DFT results

Cs₃AuCl₂ (cesium gold chloride) (I4/mmm) by DFT (PBEsol) → lowest optical phonon at the zone centre (negative if imaginary) 18.93 cm⁻¹, mean electronic relative permittivity 3.038, long-wavelength refractive index (mean over directions) 1.743, birefringence (extraordinary less ordinary index) -0.058